Task: estimate the PBEsol result for the band of the antisymmetric deformation of CH3 bonded to C (2 modes per cell) at the reacting site after the step O-SiMe3* + ZnEt2 → O-ZnEt* + SiMe3Et (earlier: SiMe3(NMe2) binds at O-H and loses NMe2 as HNMe2) on hydroxylated α-cristobalite SiO2(101) (single silanols, 4.9 OH/nm²) (1.6 nm² surface cell) (remark: such values missed their lab check in r2SCAN+rVV10; the product may have lower forms).
Answer: harmonic wavenumber (intensity-weighted mean) 1425 cm-1